With r²SCAN, we obtain for the hydrogen interstitial (H_i) in AlN2Ti (I4_1/amd, No. 141) (a further low-energy defect structure, 1 N adjacent to the H atom, which lies 0.90 Å from the closest ideal N site) (remark: not checked against measurements) a relative energy (above r2SCAN's most stable site, which has H next to 2 Ti and 4 N and 2 Al; without zero-point energy) of 0.10 eV. With PBEsol on rescaled r²SCAN geometries, we obtain for the hydrogen interstitial (H_i) in W (Pm-3n, No. 223) (a further low-energy defect structure, 4 W adjacent to the H atom, which lies 1.75 Å from the closest ideal W site) (remark: not checked against measurements) a relative energy E_rel with respect to the site most favoured by r2SCAN (H with 4 neighbouring W, no zero-point correction) of 0.11 eV. Calculations on the oxygen interstitial (O_i) in AlMo3 (Pm-3n, No. 223) (other low-energy O position, 1 Al + 2 Mo coordination, distance to nearest ideal Al site 1.41 Å) with r²SCAN (remark: not checked against measurements) yield an energy relative to the most stable r2SCAN site (O with 1 Al and 3 Mo neighbors) excluding zero-point energy of 0.12 eV.